| Crystal | Symmetry | Case | Method | Remark | Result |
|---|---|---|---|---|---|
| PtSn4 | P4/nbm | (001)-oriented surface, 11.2 Å film | LDA | doubtful | N(E) within ~0.2 eV of EF 0.432 states/eV per atom |
| ZrCl | P-3m1 | - | LDA | - | N(E) within ~0.2 eV of EF 0.563 states/eV per atom; mean carrier speed at the Fermi energy 2.385 10⁵ m/s |
| Ca4AuSnN2 | Amm2 | (010)-oriented surface, 8.7 Å film | PBEsol | - | N(E) within ~0.2 eV of EF 0.498 states/eV per atom |
| Ca4RhAg3 | R-3m | (10-10)-oriented surface, 7.3 Å film | LDA | doubtful | N(E) within ~0.2 eV of EF 0.373 states/eV per atom |
| YbAu3 | Pmmn | (100)-oriented surface, 4.9 Å film | HSE06 | doubtful | N(E) within ~0.2 eV of EF 0.295 states/eV per atom |
| FePd8 | I4/mmm | (110) surface, 11.6 Å film | r2SCAN | - | N(E) within ~0.2 eV of EF 0.859 states/eV per atom; spin polarization near EF -40.74 %; largest on-site spin moment 3.633 Bohr magnetons |
| IrCo2Ni | P-6m2 | - | r²SCAN+rVV10 | - | N(E) within ~0.2 eV of EF 0.778 states/eV per atom; mean carrier speed at the Fermi energy 3.712 10⁵ m/s; spin polarization near EF -56.50 %; largest on-site spin moment 2.049 Bohr magnetons |
| Rh2Co3 | R-3m | (10-11)-oriented surface, 8.9 Å film | r2SCAN | - | N(E) within ~0.2 eV of EF 0.984 states/eV per atom; spin polarization near EF -55.77 %; largest on-site spin moment 2.211 Bohr magnetons |
| YbRu2Ge2 | I4/mmm | (100) surface, 8.4 Å film | r2SCAN | doubtful: the average over energy may be far from the value at the Fermi level itself, and can even change the other way | N(E) within ~0.2 eV of EF 1.773 states/eV per atom |
| FePtNi | - | (100) surface slab, about 8 Å thick (on the ordered crystal's own axes), with Pd for the outermost Fe | MS-PBEl | - | N(E) within ~0.2 eV of EF 0.684 states/eV per atom; spin polarization near EF -51.29 %; largest on-site spin moment 3.157 Bohr magnetons |
| HfNi2B2 | I4/mmm | - | vdW-DF3-opt1 | - | N(E) within ~0.2 eV of EF 0.539 states/eV per atom |
| La2Ni2Ga | P4/mbm | (100)-oriented surface, 7.2 Å film | mBEEF | - | N(E) within ~0.2 eV of EF 0.676 states/eV per atom |
| TiTaNiAu | P4mm | - | PBEsol | - | N(E) within ~0.2 eV of EF 0.496 states/eV per atom; mean carrier speed at the Fermi energy 4.418 10⁵ m/s; Hill-averaged shear modulus GH 82.56 GPa; Young's modulus (Voigt–Reuss–Hill average) 216.9 GPa; C11 264.5 GPa; C12 168.7 GPa |
| HfPdCu | I4mm | (110)-oriented surface, 11.9 Å film | HISS | - | N(E) within ~0.2 eV of EF 0.372 states/eV per atom |
| WRh3 | P63/mmc | (10-10)-oriented surface, 4.7 Å film | r²SCAN+SOC | - | N(E) within ~0.2 eV of EF 1.387 states/eV per atom |
| Mg6In2N | Fm-3m | (111)-oriented surface, 15.3 Å film | r²SCAN+D3(BJ)-ATM+SOC | - | N(E) within ~0.2 eV of EF 0.403 states/eV per atom |
| UBC | Cmcm | - | TM | - | N(E) within ~0.2 eV of EF 1.151 states/eV per atom |
| MgY2Sc | - | (110) film, about 7 Å thick, with Al for the outermost Mg | mBEEF | - | N(E) within ~0.2 eV of EF 1.251 states/eV per atom |
| Ni5Ga6 | Immm | (001)-oriented surface, 17.8 Å film | vdW-DF-C09 | - | N(E) within ~0.2 eV of EF 0.439 states/eV per atom |
| orthorhombic CoSe2 | Pnnm | (010)-oriented surface, 8.6 Å film | PBEsol | - | N(E) within ~0.2 eV of EF 0.663 states/eV per atom |
| MgScHfFe | P4mm | (110)-oriented surface, 10.8 Å film | r²SCAN+rVV10 | - | N(E) within ~0.2 eV of EF 0.604 states/eV per atom |
| Zr2Mo3Ge4 | P21/c | (010)-oriented surface, 10.2 Å film | HSEsol | - | N(E) within ~0.2 eV of EF 0.401 states/eV per atom |
| Sc3FeC4 | Immm | (010) surface, 4.3 Å film | PBEsol | - | N(E) within ~0.2 eV of EF 0.538 states/eV per atom; largest on-site spin moment 0.000 Bohr magnetons |
| Sc3Ru2Cu | P4/mmm | (110)-oriented surface, 4.5 Å film | HSE06 | - | N(E) within ~0.2 eV of EF 0.645 states/eV per atom |